Computed values

r2SCAN meta-GGA gives tetragonal CoFeP₂Pd₂ [No. 115] an elastic constant C33 of 371.6 GPa, an elastic constant C44 of 38.95 GPa, a Poisson's ratio (Hill average) of 0.347, a longitudinal speed of sound in a polycrystal of 5.689 km/s, a transverse speed of sound in a polycrystal of 2.752 km/s and an elastic Debye temperature of 396.7 K.

GGA-PBEsol gives tetragonal Pt₂RhTa₃ [No. 123] an elastic constant C33 of 463.6 GPa, an elastic constant C44 of 153.7 GPa, a Poisson's ratio (Hill average) of 0.310, a longitudinal speed of sound in a polycrystal of 4.816 km/s, a transverse speed of sound in a polycrystal of 2.527 km/s and an elastic Debye temperature of 336.0 K.

HSE06 hybrid DFT gives rhombohedral Ca₄PdPt₂ [No. 166] an elastic constant C33 of 78.63 GPa, an elastic constant C44 of 29.61 GPa, a Poisson's ratio (Hill average) of 0.297, a longitudinal speed of sound in a polycrystal of 3.645 km/s, a transverse speed of sound in a polycrystal of 1.958 km/s and an elastic Debye temperature of 224.3 K.

GGA-PBEsol predicts that tetragonal As₂CsKMg₂ [No. 99] has an elastic constant C33 of 23.62 GPa, an elastic constant C44 of 9.59 GPa, a Poisson's ratio (Hill average) of 0.220, a longitudinal speed of sound in a polycrystal of 3.418 km/s, a transverse speed of sound in a polycrystal of 2.047 km/s and an elastic Debye temperature of 220.2 K.